Simulation summary

Task: estimate the r2SCAN result for Hg2HfF6 (R-3, #148) (no spin).
Answer: atomic volume 16.9 Å³/atom

Task: estimate the a learned potential, which relaxed it where DFT didn't result for LiCr5S8 (C2/m).
Answer: volume from machine-learning force field relaxation without DFT refinement 16.64 Å³/atom, formation energy (MLIP relaxation, no DFT) -0.901 eV/atom and energy above hull after MLIP-only relaxation 81 meV/atom

Q: What does r²SCAN+D4 give for PHF2 (Cm, #8)?
A: The E_form is -1.53 eV/atom.

Q: What does r2SCAN give for CaLaMgAg (F-43m)?
A: The total magnetic moment per atom is 0.00 μB per atom.

Task: estimate the r2SCAN result for LiBS2O8 (Pc, #7).
Answer: crystal density 2.28 g/cm³, energy above the lowest-energy combination of other phases -22 meV/atom and cohesive energy 4.81 eV/atom

Q: What does PBE give for Sc4Rh7Si6 (Im-3m)?
A: The E_form is -1.06 eV/atom.

Task: estimate the HSE06 result for CsRbPtAs2 (Cmcm, #63).
Answer: theoretical band gap 1.33 eV

Task: estimate the r²SCAN+U result for LiAg2FeF6 (Fm-3m).
Answer: total magnetic moment per atom 0.00 μB per atom

Q: What does HSE06 give for AgAuGa2O4 (R3m)?
A: The theoretical smallest direct gap is 2.68 eV.

Q: What does r2SCAN give for Ag2RuSbO6 (Pm, #6)?
A: The crystal density is 6.70 g/cm³, the energy above the lowest-energy combination of other phases is 20 meV/atom and the cohesive energy is 4.12 eV/atom.

Task: estimate the HSE06 result for GaO (P63/mmc, #194).
Answer: theoretical band gap 2.18 eV

Q: What does r2SCAN give for Ra4GaTe5 (C2/m, #12)?
A: The crystal density is 5.82 g/cm³ and the cohesive energy is 3.65 eV/atom.

Q: What does r²SCAN+rVV10 give for TlAuSe3 (C2/c)?
A: The E_form is -0.16 eV/atom.

Q: What does PBEsol give for Y3Np2Au2In4 (Pbam, #55)?
A: The E_form is -0.36 eV/atom.

Q: What does PBEsol give for HgThF6 (P21/m, #11)?
A: The E_form is -3.09 eV/atom.

Q: What does r2SCAN give for IrOsO4 (Pmmm, #47)?
A: The crystal density is 11.62 g/cm³, the energy above the lowest-energy combination of other phases is 20 meV/atom, the cohesive energy is 5.45 eV/atom and the density of states at the Fermi level is 0.39 per eV per atom.

Q: What does r2SCAN give for NaPbFe2O6 (Fm-3m, #225)?
A: The atomic volume is 10.7 Å³/atom.

Q: What does r2SCAN give for Sr2MnTiO6 (Fm-3m, #225)?
A: The atomic volume is 11.4 Å³/atom.

Q: What does r²SCAN+rVV10 give for CsCl-type LaTe?
A: The theoretical band gap is 0.00 eV.
As measured, LaTe (NaCl type, Fm-3m) has a band gap of 0 eV (a metal, no gap).

Q: What does r2SCAN give for MgFeO(AsO4) (C2/c)?
A: The maximum local magnetic moment is 3.84 μ_B, the Js is 0.00 T and the FM stabilisation energy against the most favourable competing order is -134 meV per magnetic atom.

Q: What does r²SCAN+U+rVV10 give for NiVO(OH)4·H2O (P1, #1)?
A: The theoretical band gap is 2.12 eV.

Q: What does r²SCAN+U give for BaMg2Mo3O12 (P213, #198)?
A: The total magnetic moment per atom is 0.00 μB per atom.

Task: estimate the r2SCAN result for URhB4 (Pbam).
Answer: atomic volume 10.3 Å³/atom

Q: What does r2SCAN give for Ni2CoGa (I4/mmm)?
A: The E_form is -0.18 eV/atom.

Q: What does r2SCAN give for beta-PbO (Pbcm, #57)?
A: The bulk modulus B is 20 GPa.
Measurements on PbO (Pbcm) find a bulk modulus of 22.7 GPa (massicot, single crystal, isothermal, single-crystal XRD compression).

Q: What does r2SCAN give for DyPtGe2 (Immm, #71) (remark: 4f moments left out)?
A: The total magnetic moment per atom is 0.00 μB per atom.

Q: What does r2SCAN give for NaTl2Pb (Fm-3m, #225)?
A: The total magnetic moment per atom is 0.00 μB per atom.

Task: estimate the r2SCAN result for La2MgRu3 (P63/mmc, #194) (no spin).
Answer: atomic volume 19.8 Å³/atom

Q: What does r2SCAN give for ordered Sr0.5Ca0.5Ga2H2 (P-3m1, #164)?
A: The atomic volume is 14.9 Å³/atom.

Task: estimate the r²SCAN+rVV10 result for LiTl3Br6 (Fm-3m, #225).
Answer: E_form -0.92 eV/atom

Task: estimate the r²SCAN+U+rVV10 result for Mn2CrCl6 (Pnnm, #58).
Answer: total magnetic moment per atom 0.00 μB per atom

Task: estimate the r2SCAN result for CaBe3O4 (P-62c, #190).
Answer: crystal density 2.80 g/cm³, energy above the lowest-energy combination of other phases 78 meV/atom and cohesive energy 6.07 eV/atom